Within ensemble Monte Carlo (on r2SCAN's valleys corrected by HSE06), anti-B-sesquioxide-type Mg3N2 (C2/m) (bands: hse06, direction: fastest, kelvin: 600, field: 100, length: 50) is found to have a mean velocity of electrons over their first 50 nm at 100 kV/cm and 600 K of 0.98 10⁷ cm/s and an electron mobility along the field by Monte Carlo at 600 K of 120 cm²/(V s).